Simulation summary

- CoAgAl2 (space group P4/mmm), neutral Ag vacancy, 32-atom cell, from the pure elements: DFT (PBEsol) defect formation enthalpy ΔHf 0.6 eV
- Rb3TaO8 (space group I-42m), neutral Rb vacancy (8-fold site), 24-atom cell, from the pure elements: DFT-LDA defect formation enthalpy ΔHf 4.4 eV
- ordered CdTe0.75Se0.25 (space group P-43m), neutral native Cd interstitial, 32-atom cell, from the pure elements: DFT (PBEsol) (remark: doubtful) defect formation enthalpy ΔHf 1.7 eV
- ordered Mg0.8Zn0.2O (space group R-3m), neutral Mg vacancy (site 1 of 2), 40-atom cell, from the pure elements: PET-OMat-S (machine-learned potential) defect formation enthalpy ΔHf 7.3 eV
- 2H-molybdenum diselenide, neutral Se vacancy, 24-atom cell, Se-rich: MACE-MPA-0 (machine-learned potential) (remark: doubtful: it includes the strain energy of another functional's geometry) defect formation enthalpy ΔHf 2.2 eV
- Co2Zn11 (space group I-43m), neutral Zn vacancy (site 2 of 3), 26-atom cell, Zn-rich: DFT (PBE) (remark: doubtful: it includes the strain energy of another functional's geometry) defect formation enthalpy ΔHf 0.4 eV
- SnSi5Ge6 (space group P3m1), neutral O in an interstitial position, 36-atom cell, from the pure elements: DFT (PBEsol) (remark: doubtful) defect formation enthalpy ΔHf -2.2 eV
- Pt2Al3 (space group P-3m1), neutral Pt vacancy, 45-atom cell, Al-rich: DFT-LDA (remark: doubtful: it includes the strain energy of another functional's geometry) defect formation enthalpy ΔHf 0.8 eV
- BaMg2Zn2Si3 (space group P-4m2), neutral Si vacancy (5-fold site), 32-atom cell, from the pure elements: AM05 (remark: doubtful: it includes the strain energy of another functional's geometry) defect formation enthalpy ΔHf 1.3 eV
- NiAu (space group R-3m), neutral Au-on-Ni antisite defect, 32-atom cell, Au-rich: MACE-MPA-0 (machine-learned potential) defect formation enthalpy ΔHf 0.1 eV
- CaZrCo4Si4 (space group C2/m), neutral Co vacancy (site 1 of 2), 30-atom cell, from the pure elements: PET-OMat-S (machine-learned potential) defect formation enthalpy ΔHf 1.8 eV
- cubic strontium fluoride, neutral Sr vacancy, 24-atom cell, F-rich: DFT-LDA (remark: doubtful: it includes the strain energy of another functional's geometry) defect formation enthalpy ΔHf 2.2 eV
- CsCl-type AlRh, neutral Al-on-Rh antisite defect, 32-atom cell, Rh-rich: DFT (PBEsol) defect formation enthalpy ΔHf 5.0 eV
- TaWMo2Si8 (space group Pmmm), neutral Si vacancy (next to 4 Mo, 5 Si and 1 Ta), 24-atom cell, from the pure elements: DFT (PBEsol) defect formation enthalpy ΔHf 3.2 eV
- SnGe9Si2 (space group P3m1), neutral Sn-on-Si antisite defect (site 1 of 2), 36-atom cell, from the pure elements: DFT (PBEsol) defect formation enthalpy ΔHf 0.0 eV
- Th2N2Se (space group I4/mmm), neutral N vacancy, 25-atom cell, from the pure elements: DFT (r2SCAN) defect formation enthalpy ΔHf 4.5 eV